Simulation summary

When cubic La$_{2}$Ir$_{2}$O$_{7}$ (lanthanum iridium oxide) (space group Fd-3m, No. 227) is calculated with DFT (r2SCAN) (remark: the magnetic order is undecided), the spontaneous magnetization is 0.00 T, the spin polarization ratio at the Fermi energy (absolute value) is 0.00 % and the energy gain of the FM state over the most stable alternative spin configuration is -3 meV per magnetic atom.